HSE06 (partly with r²SCAN force constants) + T-matrix and Boltzmann transport run on c-BP, titanium at an interstitial site (Ti_{i}), q = +1, 2S = 3, no scattering by free electrons or holes (remark: the same calculation in r2SCAN missed its lab check on dopants that give free carriers; leaves out scattering by the defect's spin or reorientation) finished: lattice heat conductivity for 1 × 10¹⁷ defects per cubic centimetre at 300 K = 534 W/m·K, phononic thermal conductivity at 300 K with 1 × 10¹⁸ defects per cubic centimeter = 518 W/m·K, phonon thermal conductivity at 300 K and a defect density of 1 × 10¹⁹ cm⁻³ = 415 W/m·K, κph (T = 300 K, N_def = 1 × 10²⁰ cm⁻³) = 199 W/m·K, κph (T = 300 K, n_def = 1 × 10²¹ cm⁻³) = 70.0 W/m·K
HSE06 hybrid DFT run on diamond cubic Si (Fd-3m, no. 227), oxygen at an interstitial site complexed with a gold substitutional (O_{i}–Au_{Si}), lowest-energy structure taken separately for each charge finished: lowest eigenvalue of the elastic dipole tensor in charge state -1, with the Fermi level at the VBM (positive for lattice expansion) = -3.0 eV, elastic dipole tensor, middle principal component, q = -1, EF at VBM, positive if the defect expands the lattice = 10.0 eV, maximum eigenvalue of the elastic dipole tensor Pij for q = -1 and EF = E_VBM (positive = expansive) = 17.2 eV
rev-vdW-DF2 run on unmodified cobalt (0001), ordered monolayer of the carboxylic acid C12H25NO2 (R-COOH → RCOO* + ½ H2, R = 11-aminoundecyl), 5.44 molecules/nm², 2 per cell (remark: not checked against measurements) finished: grafting energy per molecule from the vapour onto the ungrafted surface (favourable when negative) = -1.98 eV, energy change per unit area on reaction of the gas with the uncoated surface (negative if energy is released) = -10.8 eV/nm², bare-surface work function Φ0 = 5.23 eV
r2SCAN meta-GGA run on VSi2 (P6_222, no. 180), migration of the nitrogen interstitial (remark: not checked against measurements) finished: Em (3D diffusion, without ZPE) = 1.04 eV, migration energy for three-dimensional diffusion including zero-point energy = 1.00 eV
DD-PBE0 on r²SCAN geometries run on excess In atom in non-crystalline La2Si2O7, in the 0 charge state, mean over the most stable site of each cell (remark: not checked against measurements; a learned potential made the glass) finished: formation energy with μ_In set to the energy of an isolated In atom = 0.12 eV
optB88-vdW on rev-vdW-DF2 geometries run on clean (110) facet of RuAl, ordered monolayer of the phosphonic acid C6H2F5O3P (R-PO(OH)2 → RPO3H* + ½ H2, R = pentafluorophenyl), 3.19 molecules/nm², 2 per cell (remark: not checked against measurements; r2SCAN+rVV10's magnetism here may be an artefact) finished: grafting energy per molecule from the vapour onto the ungrafted surface (favourable when negative) = -2.59 eV
harmonic transition-state theory on r²SCAN+rVV10//rev-vdW-DF2 run on cyclo[C(CHC)CHCHCHCH](ads) → cyclo[C(CHC)CCHCHCH](ads) + H(ads) over Al-terminated Ni2Al3 (10-11) (remark: the same calculation in rev-vdW-DF2 missed its lab check on barriers) finished: log10 of the forward rate constant in s⁻¹ at 200 °C = -1.2, log10 of the forward rate constant in s⁻¹ at 300 °C = 1.4, log10 of the forward rate constant in s⁻¹ at 400 °C = 3.2, log10(k_rev/s⁻¹) at 300 °C, per site at unit coverages = 2.2
DD-PBE0 on HSE06 geometries run on baddeleyite (ZrO2), strontium-on-zirconium substitution complexed with a germanium-on-zirconium substitution (Sr_{Zr}–Ge_{Zr}), charge -1, spin 1/2, about C1 symmetry, nucleus: Zr with 7 O at 2.00 to 2.36 Å, 2.15 Å from the atom with the most spin (remark: this charge is never the stable one; the isotropic part lacks core polarization) finished: anisotropic component (A∥ − A_iso)/2 of the ⁹¹Zr hyperfine tensor = -0.61 MHz
r²SCAN+rVV10 on rescaled r²SCAN geometries run on HfN (Fm-3m), C trapped at a vacancy of N (remark: not checked against measurements) finished: log₁₀(N_vac/N_host) for a trapped C fraction of 0.5 at T = 100 °C = -86.0, log₁₀(N_vac/N_host) for a trapped C fraction of 0.5 at T = 400 °C = -47.3, log₁₀(N_vac/N_host) for a trapped C fraction of 0.5 at T = 800 °C = -29.3
HSE06 hybrid DFT run on cubic diamond (C), magnesium substitutional complexed with a germanium substitutional (Mg_{C}–Ge_{C}), spin state with total moment 1 μB for defect charge +1 and 0 μB for defect charge 0 (remark: it has rearranged away from the named sites; such values missed their lab check) finished: Franck–Condon energy EFC in final charge state +1, from the ground-state geometry of initial charge state 0 = 0.12 eV, Huang–Rhys factor S for relaxation in charge state +1 from the geometry of charge state 0 = 2.5, effective phonon energy at charge +1, +1/0 configuration coordinate = 50 meV, Franck–Condon energy EFC in final charge state 0, from the ground-state geometry of initial charge state +1 = 0.20 eV, Huang–Rhys factor S for relaxation in charge state 0 from the geometry of charge state +1 = 3.1, effective phonon energy at charge 0, +1/0 configuration coordinate = 64 meV
HSE06 hybrid DFT run on Sb on Si's site near the interface of SiO2 on Si(001) (model 3), distance to interface 2 = 1.2 Å, in a-SiO2, O coordination number 4 (remark: one site in one model; includes a wider rearrangement of the stack; not converged with the cell's size; this method missed its lab check; includes rebonding) finished: ΔQ between the relaxed geometries of charge states 0 and -1 = 21.5 amu^½ Å
LAK on r²SCAN geometries run on a-InZnO (In:Zn = 5:1), In atom (bonded to 5 O at 2.06 to 2.23 Å), defect-free, melt-quenched sample 3 (remark: such values missed their lab check, which had only other elements; a learned potential made the glass) finished: quadrupole coupling constant C_Q of ¹¹⁵In = 285 MHz
LAK on r²SCAN geometries run on amorphous indium gallium zinc oxide with an atomic ratio of In:Ga:Zn = 1:1:2, In atom (bonded to 6 O; 3.69 Å from the defect) at an O vacancy holding one H (charge +1; as H on metal; the missing O was bonded to 1 In, 1 Ga and 2 Zn; nearest metals Ga at 1.8 Å, Zn at 2.2 Å, In at 2.5 Å, Zn at 2.9 Å and Ga at 3.2 Å) (remark: such values missed their lab check, which had only other elements; a learned potential made the glass) finished: quadrupole coupling constant C_Q of ¹¹⁵In = -169 MHz
HSE06 on r²SCAN geometries run on low-density a-InGaZnO4 (ρ = 5.24 g/cm³), O atom (of those within 4 Å) whose 1s level changes most at an O vacancy holding two H (charge 0) (remark: such values missed their lab check; a learned potential made the glass; some sites include a lasting rearrangement of the glass) finished: ¹⁷O NMR quadrupolar coupling magnitude abs(C_Q), averaged over 9 sites = 3.62 MHz, lower end of the range of ¹⁷O C_Q magnitudes across 9 sites = 1.19 MHz, highest absolute value of C_Q(¹⁷O) across 9 sites = 5.11 MHz, site-to-site variation in the absolute ¹⁷O quadrupole coupling constant C_Q (1σ, 9 sites) = 1.39 MHz
r²SCAN on r²SCAN+rVV10 geometries run on (101) face of alpha-cristobalite SiO2 carrying 4.9 hydroxyls per square nanometre as single silanols, O atom (in C4H12NO3Si; bonded to O and C) of the adsorbed product of the step O-SiMe2(NMe2)* + O3 → O-SiMe(NMe2)(OOOMe)* (earlier: SiMe2(NMe2)2 binds at O-H and loses NMe2 as HNMe2), adsorbed at a surface density of 0.61 × 10¹⁴ per cm² (remark: the product may have lower forms; less sure, as electrons probably drifted into a level that the hole pulls down) finished: QTAIM charge of O in the presence of the core hole, including the hole's charge = -0.28 e, number of electrons gained by the adsorbate on core-hole formation from Bader analysis, which overestimates the charge transfer = 0.08
LAK on r²SCAN geometries run on amorphous indium gallium zinc oxide with an atomic ratio of In:Ga:Zn = 3:2:1, O atom (bonded to 2 In and 2 Ga at 1.86 to 2.18 Å), defect-free, melt-quenched sample 5 (remark: such values missed their lab check; a learned potential made the glass) finished: ¹⁷O quadrupole coupling C_Q (eQV_zz/h) = -1.88 MHz